Computed values

With ωB97M-V//ωB97X-D3(BJ), we obtain for the gas-phase EI fragmentation RhHCl₂ + e⁻ → [RhCl₂]⁺ + H + 2e⁻ (remark: not checked against measurements; a ground state's spin is unsure) a thermochemical threshold at 0 K of 12.58 eV.

With r2SCAN, we obtain for a near-interface N DB (backed by 2 Si) in the SiO₂/Si₃N₄ stack (z = 6.0 Å into amorphous Si₃N₄, with z = 0 at interface 2) (remark: one site in one model; the same calculation in HSE06 missed its lab check) a U_eff = E(q+1) + E(q−1) − 2E(q) at q = 0 of 1.47 eV.

Calculations on ZnMe2 adsorbed on Si(100)-(2×1), with one H on each dimer atom (coverage 0.85 per nm², reacted: split into ZnCH3 (on Si) and CH3 (on Si), 1 Zn-C bond opened) with RPBE-D3//r2SCAN+rVV10 (remark: not checked against measurements; other products may be lower) yield a reactive chemisorption energy, gas-phase reference (negative = exothermic) of -0.52 eV.

With r2SCAN+rVV10, we obtain for iPrOH adsorbed on bare β-Mo2N(001) (not dissociated, surface concentration 0.69E14 cm-2) (remark: this method missed its lab check; the surface is metastable, as it has a lower form) an adsorption energy, defined as E(adsorbate/surface) − E(surface) − E(free adsorbate) of -1.20 eV.

With transition-state theory on r2SCAN-D4//PBE0-D3(BJ), we obtain for the gas-phase reaction In(NMe2)3 + NH3 → In(NH2)(NMe2)2 + HNMe2 (remark: not checked against measurements; the saddle lies below the separated products; the reactants first form a complex; the barrier from the reactants' complex may be much higher) a lg(k′/s⁻¹) at 200 °C and 100 Pa coreactant partial pressure, pseudo-first-order of 5.6, a lg(k′/s⁻¹) at 300 °C and 100 Pa coreactant partial pressure, pseudo-first-order of 5.0 and a lg(k′/s⁻¹) at 400 °C and 100 Pa coreactant partial pressure, pseudo-first-order of 4.7.

Calculations on the second transition state in the aqueous cleavage of the Si-O bond of Si(OH)3-OGe(OH)3 (a cluster model of SiGe's oxide) by F⁻ (3 further explicit waters, etchant at 1 mol/L, associative path; at this point: Si-O breaks) with ωB97M-V/SMD//B3LYP-D4 yield a Wiberg bond index of the Si–O bond to the leaving group of 0.23, an IAO charge on the central Si atom of 1.94 e and an IAO atomic charge on the departing O atom of -1.00 e.

Calculations on Ga-site Na in ZnInGaO₄ in R3m, no. 160 (atoms exchanged with reservoirs of the pure elements) with HSE06 (remark: not checked against measurements) yield a defect formation energy E^f for a mid-gap Fermi level of 4.69 eV, an equilibrium charge state for a mid-gap Fermi level of -2 e, a formation energy at the VBM for charge state 0 of 5.86 eV, a formation energy at the VBM for charge state -1 of 6.33 eV and a formation energy at the VBM for charge state -2 of 7.74 eV.

Calculations on Nb on C's site in 4H-SiC in P63mc (4H polytype, quasi-cubic (k) C site, charge +1, Nb relaxed off the site, no free-carrier scattering, 1e20 defects/cm³) with PBEsol (partly with r2SCAN force constants) + T-matrix and Boltzmann transport (remark: the same calculation in r2SCAN missed its lab check on dopants that give free carriers; the defect's scattering is probably a little low; from a small supercell, whose images affect the defect strongly) yield a mean defect-induced phonon scattering rate at 2 THz of 1.4 ns⁻¹, a mean defect-induced phonon scattering rate at 3 THz of 16 ns⁻¹, a mean defect-induced phonon scattering rate at 4 THz of 250 ns⁻¹, a mean defect-induced phonon scattering rate at 6 THz of 250 ns⁻¹, a mean defect-induced phonon scattering rate at 8 THz of 210 ns⁻¹ and a mean defect-induced phonon scattering rate at 12 THz of 220 ns⁻¹.

With ωB97M-V//ωB97X-D3(BJ), we obtain for the gas-phase dissociative electron attachment e⁻ + GeMe3(SMe) → GeMe3⁻ + SMe (remark: not checked against measurements) a thermochemical threshold at 0 K of 2.15 eV.

With r2SCAN on r2SCAN+rVV10 geometries, we obtain for a C atom (in C4F6, which has no bond to the surface; bonded to 2 F and 2 C; one of 2 alike) of reacted octafluorocyclobutane (split into C4F6 (with no bond to the surface) and 2 × F (on Si)) on bare NiSi(010), in the setting Pnma, whose b is the shortest axis (coverage 0.89 per nm²) (remark: the thin slab distorts; the surface is metastable, as it has a lower form; other products may be lower) a Q_Bader of C (ground state) of 1.29 e.

With ωB97M-V/SMD//B3LYP-D4, we obtain for the reaction of the H₂PO₄⁻ anion with Zr(OH)₃–OZr(OH)₃ (model compound for ZrO₂) that cleaves the Zr–O linkage in water (extra explicit waters: 3, etchant: 1 M, path: new group binds to the metal first) (remark: this method missed its lab check; the change with temperature is unreliable; the metal has fewer neighbors than in many solids, so may react far more easily than its film; the metal may hold too few waters; ωB97M-V's barriers on metals are below measured ones; forms with a further bridge, which can be much lower, were left out) a Δ‡G at 80 °C (greatest increase from the reactants or any preceding local minimum) of 55.0 kJ mol⁻¹, a log10(k_Eyring/s⁻¹) per bond at 80 °C with 1 mol/L etchant of 4.7, a Δ‡G at 160 °C (greatest increase from the reactants or any preceding local minimum) of 56.7 kJ mol⁻¹ and a log10(k_Eyring/s⁻¹) per bond at 160 °C with 1 mol/L etchant of 6.1.

With r2SCAN+rVV10, we obtain for the reaction O-SiH(NMe2)2* + H2O → O-SiH(NMe2)(OH)* + HNMe2 (co-reactant's ligand exchange; following O-H* + SiH(NMe2)3 → O-SiH(NMe2)2* + HNMe2; the grafted Si is bonded to one O of the surface) on α-cristobalite SiO₂(101) with 4.9 single Si-OH groups per nm² (cell cross-section 1.63 nm² parallel to the surface) (remark: not checked against measurements; other bonds change too; the by-product is still bonded) a reaction energy excluding product desorption (separated reactants to adsorbed products) of -0.44 eV and a desorption energy of the gaseous product of 0.00 eV.

With r2SCAN+rVV10 on rev-vdW-DF2 geometries, we obtain for an ordered monolayer of the phosphonic acid C6H7O3P (R-PO(OH)2 → RPO3* + H2, R = phenyl) on clean cobalt (0001) surface (remark: this kind of calculation missed its lab check) a molecular areal density of lowest energy per molecule (candidates 3.17, 3.81 and 4.76) of 4.76 molecules/nm².

With r2SCAN+rVV10, we obtain for the reaction MoF6 → MoF5* + F* at a full inhibitor layer of bis(dimethylamino)dimethylsilane (bound by SiMe2(NMe2)2 → SiC4H12N* + C2H6N*; 1.1 per nm²) on bare TiN(100) (1.78 nm² cell) (remark: not checked against measurements; its electronic state is in doubt) a reaction energy from the separated reactants to the adsorbed products of -6.92 eV.

With HSE06-D3(BJ)//r2SCAN+rVV10, we obtain for tetrakis(dimethylamido)hafnium adsorbed on a full inhibitor layer of bis(dimethylamino)dimethylsilane (bound by SiMe2(NMe2)2 + 2 H* → SiC4H13N* + C2H7N; 2.0 per nm²) on amorphous WO₃ with 4.1 × 10¹⁴ OH/cm² (model of W native oxide) (cell footprint 1.46 nm²) (remark: not checked against measurements; one patch of a glass that a learned potential made; other bonds change too) an adsorption energy of the intact molecule, negative when bound of -0.83 eV.

Calculations on Al replacing Ga, plus added F, near the interface of an amorphous Al₂O₃ layer on amorphous InGaZnO₄ (z = 2.2 Å into amorphous InGaZnO₄, with z = 0 at interface 1) with HISS (remark: one site in one model; includes a wider rearrangement of the stack; not checked against measurements) yield a binding energy with respect to atomic F (positive = exothermic binding), q = +1 → +1 of 2.60 eV and an energy released on binding a free F atom, with the Fermi level at the valence-band maximum of amorphous InGaZnO₄ of 0.18 eV.